At the a learned potential, on a structure that the potential relaxed and DFT didn't level, Ta₃Mn₂In₃ (space group P4/mmm) shows a mean atomic volume of the structure optimised with a machine-learned potential and not with DFT of 18.09 Å³ per atom, an energy of formation ΔEf from a machine-learned interatomic potential at the geometry optimized with that potential rather than DFT of 0.011 eV per atom and a ML-potential decomposition energy (negative if stable, structure relaxed by the potential and not by DFT) of 107 meV/atom.

At the HSE level, Be4P2Te (space group P3m1) shows a calculated min. direct gap of 2.05 eV.

According to r²SCAN+rVV10, GaSn₂O₃(BO₃) (space group Pc) has a net magnetization of 0.00 μB per atom.

At the r²SCAN level, GeTcO₄ (space group P2₁/c) shows an average volume per atom of 10.1 Å³ per atom.

According to r²SCAN+rVV10, L12 Fe₃Ge has a formation energy of -0.09 eV per atom.

At the r²SCAN level, Ti₂AlN MAX phase shows a theoretical density of 4.34 g/cm³, a decomposition energy (negative if stable) of -41 meV/atom, a cohesive energy of 5.73 eV per atom and a N(EF) of 0.46 per eV per atom. Experiment gives it a density of 4.3 g/cm³ (hexagonal H phase, calculated from lattice parameters).

At the r²SCAN level, MoFe3Au3ZnSn (space group P4mm) (remark: the magnetic order is undecided) shows a net magnetization of 0.91 μB per atom.

According to r²SCAN, TaMoO (space group P2₁) has a theoretical density of 11.29 g/cm³, a decomposition energy (negative if stable) of 109 meV/atom, a cohesive energy of 6.91 eV per atom and a N(EF) of 0.37 per eV per atom.